First-principles data

rhombohedral BaTiO₃ / AFQMC on cohesion (with the RPA's size correction) / atomisation energy per atom calculated with AFQMC 6.36 eV/atom / correlation fraction of the cohesive energy (E_coh^corr/E_coh) 41 %
AgCuS (Cmcm) / AFQMC on cohesion (with the RPA's size correction) / atomisation energy per atom calculated with AFQMC 3.32 eV/atom / correlation fraction of the cohesive energy (E_coh^corr/E_coh) 56 %
orthorhombic KSCN / AFQMC on cohesion (with the RPA's size correction) / atomisation energy per atom calculated with AFQMC 4.596 eV/atom / correlation fraction of the cohesive energy (E_coh^corr/E_coh) 39 %
BaBe₂N₂ (I4/mcm) / AFQMC on cohesion (with the RPA's size correction) / atomisation energy per atom calculated with AFQMC 4.873 eV/atom / correlation fraction of the cohesive energy (E_coh^corr/E_coh) 36 %
RbSbS₃ (P2₁) / AFQMC on cohesion (with the RPA's size correction) / atomisation energy per atom calculated with AFQMC 3.161 eV/atom / correlation fraction of the cohesive energy (E_coh^corr/E_coh) 53 %
Ca4Bi2O (I4/mmm) / AFQMC on cohesion (with the RPA's size correction) / atomisation energy per atom calculated with AFQMC 3.822 eV/atom / correlation fraction of the cohesive energy (E_coh^corr/E_coh) 39 %
BiSbTeSe2 (R3m) / AFQMC on cohesion (with the RPA's size correction) / atomisation energy per atom calculated with AFQMC 2.94 eV/atom / correlation fraction of the cohesive energy (E_coh^corr/E_coh) 82 %
GeS (Cmcm) / AFQMC on cohesion (with the RPA's size correction) / atomisation energy per atom calculated with AFQMC 3.663 eV/atom / correlation fraction of the cohesive energy (E_coh^corr/E_coh) 58 % [expt.: GeS (Pnma): cohesive energy = 715 kJ/mol (heats of formation)]